Simulation summary

formula  case  theory  remark  result
Cu(111) at zero adsorbate coverage  etch step CHF3(g) → CHF2 (on 1 Cu) + F (on 3 Cu) (CHF3 breaking its C-F bond), surface unit cell of 0.88 nm²  r²SCAN+rVV10  -  Bader charge of the reacting C atom at the transition state 1.48 e; Bader charge of the reacting F atom at the transition state -0.70 e
bare Mo(110)  reaction Mo(PhEt)2 → C16H19Mo* + H* (by C-H scission; Mo(PhEt)2 = bis(ethylbenzene)molybdenum) at a full inhibitor layer of 3-hexyne (bound by hexyne → C6H9* + ½ H2; 3.3 per nm²), 1.54 nm² cell  r²SCAN+rVV10  -  Bader charge of the reacting C atom at the transition state -0.25 e; Bader charge of the reacting H atom at the transition state -0.14 e
bare (110) face of tungsten  reaction Hf(NMe2)4 → C8H23HfN4* + H* (by C-H scission; Hf(NMe2)4 = tetrakis(dimethylamido)hafnium) at a full inhibitor layer of 1,2,4-triazole (bound by triazole → C2H3N3*; 2.7 per nm²), 1.48 nm² surface unit cell  r²SCAN+rVV10  -  Bader charge of the reacting C atom at the transition state 0.58 e; Bader charge of the reacting H atom at the transition state -0.28 e
bare (0001) face of ruthenium  reaction Hf(NEtMe)4 → C12H31HfN4* + H* (by C-H scission; Hf(NEtMe)4 = tetrakis(ethylmethylamido)hafnium) at a full inhibitor layer of trimethoxy(propyl)silane (bound by Si(nPr)(OMe)3 → SiC6H15O3* + ½ H2; 1.9 per nm²), 1.57 nm² surface unit cell  r²SCAN+rVV10  an unconfirmed saddle; the inhibitors move aside, over an unknown barrier  Bader charge of the reacting C atom at the transition state -0.16 e; Bader charge of the reacting H atom at the transition state -0.06 e
low-cristobalite SiO2(101) with 4.9 single silanol groups per square nanometre  reaction O-SiMe2(NMe2)* + H → O-SiMe2(NMeCH2)* + H2 (hydrogen abstraction by a radical; following O-H* + SiMe2(NMe2)2 → O-SiMe2(NMe2)* + HNMe2; the grafted Si is bonded to one O of the surface), surface cell area 1.63 nm²  r²SCAN+rVV10  -  Bader charge of the reacting C atom at the transition state 0.33 e
OH-covered 4H-SiC(0001) (one OH on each outermost Si)  etch step (*C)3Si(OH) + H2O(g) → (*C)2Si(OH)2 + *CH (H2O breaking the Si-C back bond), 0.98 nm² supercell  r²SCAN+rVV10  on the hexagonally stacked one of this polytype's two terraces; the saddle covers only a later part of the step; charges from the smooth valence density  Bader charge of the reacting C atom at the transition state -2.61 e; Bader charge of the reacting Si atom at the transition state 2.92 e; Bader charge of the reacting O atom at the transition state -1.42 e; Bader charge of the reacting H atom at the transition state 0.54 e